Computed values

Compound  Symmetry  Case  Method  ML-potential V_O hopping barrier E$_{mig}$ for the easiest percolating pathway [eV]
orthorhombic La$_3$NbO$_7$  No. 63  ion: O, by: vacancy, directions: 1  a learned potential (on structures that it relaxed and DFT didn't)  1.10
tetragonal ZnBe$_3$O$_4$  No. 121  ion: O, by: vacancy, directions: 1  a learned potential (on structures that it relaxed and DFT didn't)  1.15
monoclinic CoInGaO$_4$  No. 10  ion: O, by: vacancy, directions: 1  a learned potential (on structures that it relaxed and DFT didn't)  1.36